Calculated properties

The (100) facet of CeIr$_2$Ge$_2$ in P4/nmm, No. 129 (film 6.3 angstroms in thickness) was studied in GGA-PBEsol (remark: doubtful: the cell's symmetry or starting geometry may have kept it from a lower structure), where its specific surface energy equals 1.65 J/m2.